First-principles data

Within HISS, the (112̄0) facet of RuCoNi₂ (space group P6̄m2, #187) (slab thickness = 7.6 Å) is found to have a calculated band gap of 0.00 eV.

The (100) facet of Mg₃Ir₂Cu (space group Cmmm, #65) (slab thickness = 8.6 Å) was studied in HSE06, where its calculated band gap equals 0.00 eV.